Computed values

Cs3SbF6 (R3) / r2SCAN meta-GGA / electron effective mass for density of states calculations: 6.0 m0 / conduction-band effective DOS at 300 K: 3.7e+20 cm^-3 / energy offset of the second conduction band from the first: 0.39 eV / effective mass (holes): 14 m0 / m_dh*: 11 m0 / N_v at 300 K: 9e+20 cm^-3
CsHoZnSe3 (Cmcm) / r²SCAN+rVV10 / electron effective mass for density of states calculations: 0.86 m0 / conduction-band effective DOS at 300 K: 2e+19 cm^-3 / energy offset of the second conduction band from the first: 0.26 eV / effective mass (holes): 0.65 m0 / m_dh*: 1.1 m0 / N_v at 300 K: 3.1e+19 cm^-3
CaB4O6F2 (P-1) / r2SCAN meta-GGA / electron effective mass for density of states calculations: 0.67 m0 / conduction-band effective DOS at 300 K: 1.4e+19 cm^-3 / energy offset of the second conduction band from the first: 1.38 eV / effective mass (holes): 14 m0 / m_dh*: 20 m0 / N_v at 300 K: 2.2e+21 cm^-3
Mg2Hg2RuO6 (C2/m) / r2SCAN meta-GGA / electron effective mass for density of states calculations: 2.1 m0 / conduction-band effective DOS at 300 K: 7.7e+19 cm^-3 / spacing of the two lowest conduction bands in the spin channel of the CBM: 0.35 eV / effective mass (holes): 5.5 m0 / m_dh*: 8.0 m0 / N_v at 300 K: 5.7e+20 cm^-3
CaMn2(P2O7)2 (P1) / r²SCAN+U / electron effective mass for density of states calculations: 9.9 m0 / conduction-band effective DOS at 300 K: 7.8e+20 cm^-3 / spacing of the two lowest conduction bands in the spin channel of the CBM: 0.01 eV / effective mass (holes): 22 m0 / m_dh*: 9.0 m0 / N_v at 300 K: 6.8e+20 cm^-3
C17H14Cl2O3 (P-1) / r²SCAN+rVV10 / electron effective mass for density of states calculations: 7.2 m0 / conduction-band effective DOS at 300 K: 4.8e+20 cm^-3 / energy offset of the second conduction band from the first: 0.02 eV / m_dh*: 15 m0 / N_v at 300 K: 1.4e+21 cm^-3 / splitting of the top two valence bands: 0.01 eV
BaMnS3 (Pnma) / r2SCAN meta-GGA / electron effective mass for density of states calculations: 2.9 m0 / conduction-band effective DOS at 300 K: 1.2e+20 cm^-3 / spacing of the two lowest conduction bands in the spin channel of the CBM: 0.00 eV / effective mass (holes): 1.1 m0 / m_dh*: 1.2 m0 / N_v at 300 K: 3.3e+19 cm^-3
C6H15ClN2O (P2_1) / r²SCAN+rVV10 / electron effective mass for density of states calculations: 7.7 m0 / conduction-band effective DOS at 300 K: 5.4e+20 cm^-3 / energy offset of the second conduction band from the first: 0.19 eV / effective mass (holes): 21 m0 / m_dh*: 12 m0 / N_v at 300 K: 1e+21 cm^-3
CsSmTe2 (R-3m) / r²SCAN+rVV10 / electron effective mass for density of states calculations: 1.2 m0 / conduction-band effective DOS at 300 K: 3.3e+19 cm^-3 / energy offset of the second conduction band from the first: 2.02 eV / effective mass (holes): 0.54 m0 / m_dh*: 1.1 m0 / N_v at 300 K: 2.9e+19 cm^-3
CaYCuS3 (Pnma) / r2SCAN meta-GGA / electron effective mass for density of states calculations: 0.94 m0 / conduction-band effective DOS at 300 K: 2.3e+19 cm^-3 / energy offset of the second conduction band from the first: 0.03 eV / effective mass (holes): 1.3 m0 / m_dh*: 2.6 m0 / N_v at 300 K: 1e+20 cm^-3
CaAgSbTe3 (P2_1/m) / r²SCAN+rVV10 / electron effective mass for density of states calculations: 0.63 m0 / conduction-band effective DOS at 300 K: 1.3e+19 cm^-3 / energy offset of the second conduction band from the first: 0.13 eV / effective mass (holes): 0.88 m0 / m_dh*: 2.3 m0 / N_v at 300 K: 8.7e+19 cm^-3
Na2CdBr2Cl2 (Cmmm) / r²SCAN+rVV10 / electron effective mass for density of states calculations: 0.38 m0 / conduction-band effective DOS at 300 K: 6e+18 cm^-3 / energy offset of the second conduction band from the first: 2.36 eV / effective mass (holes): 1.2 m0 / m_dh*: 4.0 m0 / N_v at 300 K: 2e+20 cm^-3